Simulation summary

Calculations on MgCd3S2Te2 (Cm, #8) with PBEsol yield a lowest Γ-point phonon frequency excluding acoustic modes (imaginary reported as negative) of 30.55 1/cm.

With PET-OMat-S (machine-learned potential), we obtain for CuIn5S4Se4 (P-42m, #111) a lowest Γ-point phonon frequency excluding acoustic modes (imaginary reported as negative) of 42.67 1/cm, an orientation-averaged phonon thermal conductivity at 300 K of 3.098 W/m·K, a phonon thermal conductivity κph in the plane normal to c at 300 K of 3.266 W/m·K, a lattice contribution to the c-axis thermal conductivity at 300 K of 2.762 W/m·K and an average κL at 300 K (isotopically pure) of 3.117 W/m·K.

With r2SCAN, we obtain for Ni8Ga (I4/mmm, #139) a lowest Γ-point phonon frequency excluding acoustic modes (imaginary reported as negative) of 163.3 1/cm.

With HSE06, we obtain for ScSi2 (P6/mmm, #191) (at the lattice parameters of YSi2) a lowest Γ-point phonon frequency excluding acoustic modes (imaginary reported as negative) of 55.68 1/cm.

Calculations on LuSeF (P4/nmm, #129) with r2SCAN yield a lowest Γ-point phonon frequency excluding acoustic modes (imaginary reported as negative) of 70.51 1/cm, an orientation-averaged phonon thermal conductivity at 300 K of 2.873 W/m·K, a phonon thermal conductivity κph in the plane normal to c at 300 K of 3.480 W/m·K, a lattice contribution to the c-axis thermal conductivity at 300 K of 1.659 W/m·K and an average κL at 300 K (isotopically pure) of 2.896 W/m·K.

Calculations on ε-Cu3Sn (Pmmn, #59) ((010) in-plane biaxial strain of -3.6%, no out-of-plane cell relaxation) with PBEsol yield a lowest Γ-point phonon frequency excluding acoustic modes (imaginary reported as negative) of 106.0 1/cm.

With MACE-MPA-0 (machine-learned potential), we obtain for Sc4PdNi2Cu (R-3m, #166) ((10-10) in-plane biaxial strain of +1%, no out-of-plane cell relaxation) a lowest Γ-point phonon frequency excluding acoustic modes (imaginary reported as negative) of 66.98 1/cm.

With r2SCAN, we obtain for Ag2ScF5 (Immm) (at 1.5 GPa) a lowest Γ-point phonon frequency excluding acoustic modes (imaginary reported as negative) of 73.73 1/cm, a ⟨ε∞⟩ of 2.861 and a long-wavelength index of refraction (isotropic average) of 1.691.

Calculations on BaSrAg2S2Se (Cm, #8) with PBEsol yield a lowest Γ-point phonon frequency excluding acoustic modes (imaginary reported as negative) of 57.30 1/cm.

With PET-OMat-S (machine-learned potential), we obtain for Hf2ZnNi3Al2 (P-4m2, #115) a lowest Γ-point phonon frequency excluding acoustic modes (imaginary reported as negative) of 45.91 1/cm.

Calculations on CaCdAsH (P63mc) (+1% uniaxial strain along [11-20]) with PBEsol yield a lowest Γ-point phonon frequency excluding acoustic modes (imaginary reported as negative) of 59.95 1/cm.

With PET-OMat-S (machine-learned potential), we obtain for ZrZnNi4 (F-43m, #216) (2.5 GPa) a lowest Γ-point phonon frequency excluding acoustic modes (imaginary reported as negative) of 93.34 1/cm.

With r2SCAN, we obtain for Na4Be4AsP3 (I4mm, #107) (6 GPa) a lowest Γ-point phonon frequency excluding acoustic modes (imaginary reported as negative) of 150.3 1/cm, a ⟨ε∞⟩ of 6.813 and a long-wavelength index of refraction (isotropic average) of 2.610.

With r2SCAN, we obtain for LiTl4F5 (I4/m) a lowest Γ-point phonon frequency excluding acoustic modes (imaginary reported as negative) of 39.23 1/cm, a ⟨ε∞⟩ of 4.142 and a long-wavelength index of refraction (isotropic average) of 2.035.

With MACE-MPA-0 (machine-learned potential), we obtain for CaGeC (P4/nmm, #129) a lowest Γ-point phonon frequency excluding acoustic modes (imaginary reported as negative) of 73.24 1/cm.

Calculations on SrFe2SiP (I4mm, #107) (at the lattice parameters of CaFe2SiP) with r2SCAN yield a lowest Γ-point phonon frequency excluding acoustic modes (imaginary reported as negative) of 187.3 1/cm.